DFT results

CH₃-terminated α-cristobalite SiO₂(101) (4.9 Si-CH₃/nm²), surface C atom (bonded to 3 H, and to O of the adsorbate; 0.3 Å above the adsorbate-free surface's top heavy atom) beside reacted atomic O (turned into CH3O (with CH3 from the slab, on Si)), adsorbed at an areal density of 0.61/nm² / r2SCAN on r2SCAN+rVV10 geometries (remark: other products may be lower) / Q_Bader of C (ground state): 0.49 e / QTAIM charge of C in the presence of the core hole, including the hole's charge: -0.58 e